Task: estimate the HISS result for a Si dangling bond (backed by three Si) near the interface of SiO2 on Si(001) (model 3) (0.8 Å into the Si from interface 2, total charge +1, reaction: Si-H + H in a bond of the channel → bare Si + H2) (remark: one path at one site in one model; the H2 is bound to the site; the same calculation in HSE06 missed its lab check).
Answer: transition-state energy relative to the isolated neutral dangling bond, gas-phase H2 and a hole at the Si valence-band maximum 0.40 eV and final-state energy minus the summed energies of the lone neutral dangling bond, gas-phase H2 and a hole at the Si valence band edge -0.04 eV

Task: estimate the HSE06 hybrid DFT result for a Si dangling bond back-bonded to three Si atoms near the interface of a Si(001)/SiO2/HfO2 stack (0.4 Å into the Si from interface 1, the upper (001) face of Si against SiO2, total charge +1, reaction: Si-H + H on an anion → bare Si + H2) (remark: one path at one site in one model; this method missed its lab check).
Answer: transition-state energy relative to the isolated neutral dangling bond, gas-phase H2 and a hole at the Si valence-band maximum 0.76 eV

Q: What does HISS give for a Si dangling bond (backed by three Si) near the interface of HfO2 on Si(001) (0.6 Å into the Si from interface 1, the upper (001) face of Si against HfO2, total charge +1, reaction: among the atoms of Si-H + H on an anion, a step that breaks Si-H and O-H and forms Si-H and O-H) (remark: one path at one site in one model; a more direct path may be much lower; the same calculation in HSE06 missed its lab check)?
A: The transition-state energy relative to the isolated neutral dangling bond, gas-phase H2 and a hole at the Si valence-band maximum is -0.14 eV.